First-principles data

Pt₃Bi₂ (space group No. 164) by PET-OMAD-S (machine-learned potential) => ΔEf -0.13 eV per atom
Ag₂SiF₆ (space group No. 225) by PBEsol+D3 => ΔEf -2.31 eV per atom
ordered ReS₀.₅Se₁.₅ (space group No. 156) by r2SCAN+rVV10 (remark: doubtful: it includes the strain energy of another functional's geometry) => ΔEf -0.17 eV per atom
Ba₃Sn₂ (space group No. 96) by PBE+D3 (remark: doubtful: it includes the strain energy of another functional's geometry) => ΔEf -0.64 eV per atom
K₂LiSb (space group No. 63) by PET-OMAD-S (machine-learned potential) => ΔEf -0.48 eV per atom
HfNbC2 (space group P4/mmm) by vdW-DF => ΔEf -0.89 eV per atom
Ga₆P₂As₃Sb (space group No. 156) by r2SCAN meta-GGA => ΔEf -0.03 eV per atom
NbTiSi4 (space group Amm2) by PET-OMat-S (machine-learned potential) => ΔEf -0.50 eV per atom